Simulation summary

According to DFT-PBEsol, a supported Ir_6 cluster on bare TiN(111), Ti-terminated (lowest flat-lying form) (remark: the slab's magnetism may be an artefact) has a shortest Ir-Ir internuclear distance in the cluster of 2.72 Å, a shortest bond length to surface Ti of 2.40 Å, a net Bader charge of the cluster of -5.30 e, a Hirshfeld-partitioned net spin moment on the supported cluster of 0.0 μ_B and an adhesion energy from a single-point free-cluster reference at the supported geometry (positive if bound) of 29.98 eV.

At the r²SCAN+rVV10 level, the Ir_2 cluster on α-cristobalite SiO2(101) (4.9 NH2/nm²) (lowest heaped or upright form) (remark: the surface is metastable, as it has a lower form) shows a shortest Ir-Ir internuclear distance in the cluster of 2.28 Å, a shortest bond length to surface N of 2.09 Å, a net Bader charge of the cluster of -0.24 e, a Hirshfeld-partitioned net spin moment on the supported cluster of 1.9 μ_B and an adhesion energy from a single-point free-cluster reference at the supported geometry (positive if bound) of 2.49 eV.

According to r²SCAN+rVV10, 3-atom Ir cluster on Cl-covered Si(100)-(2×1), each dimer atom bearing one Cl (lowest form found, including any reaction with the surface) (remark: may include a change of the surface itself; an atom lies within the surface; it reacts with the surface, and a lower structure may well be missing) has a shortest Ir-Ir internuclear distance in the cluster of 2.58 Å, a shortest bond length to surface Si of 2.18 Å, a Hirshfeld-partitioned net spin moment on the supported cluster of 0.6 μ_B and an adhesion energy from a single-point free-cluster reference at the supported geometry (positive if bound) of 12.80 eV.

According to r²SCAN+rVV10, Ir_5 cluster on 1L-MoSe2 (lowest heaped or upright form) has a shortest Ir-Ir internuclear distance in the cluster of 2.41 Å, a shortest bond length to surface Se of 2.31 Å, a net Bader charge of the cluster of 0.03 e, a Hirshfeld-partitioned net spin moment on the supported cluster of 2.7 μ_B and an adhesion energy from a single-point free-cluster reference at the supported geometry (positive if bound) of 4.93 eV.

At the r²SCAN+rVV10 level, a supported Ir_2 cluster on bare NiAl(110) (lowest flat-lying form) shows a shortest Ir-Ir internuclear distance in the cluster of 2.51 Å, a shortest bond length to surface Ni of 2.33 Å, a Hirshfeld-partitioned net spin moment on the supported cluster of 0.6 μ_B and an adhesion energy from a single-point free-cluster reference at the supported geometry (positive if bound) of 8.36 eV.

According to r²SCAN+rVV10, a supported Ir_4 cluster on hydroxylated α-Al2O3(0001) at a bridging-OH density of 15.3 nm⁻² (lowest heaped or upright form) has a shortest Ir-Ir internuclear distance in the cluster of 2.31 Å, a shortest bond length to surface O of 2.17 Å, a net Bader charge of the cluster of -0.16 e, a Hirshfeld-partitioned net spin moment on the supported cluster of 5.8 μ_B and an adhesion energy from a single-point free-cluster reference at the supported geometry (positive if bound) of 2.74 eV.